Calculated properties

We ran r2SCAN+D3 on YbPO4 [I41/amd] and found that its spin moment per Yb atom is 0.97 μB.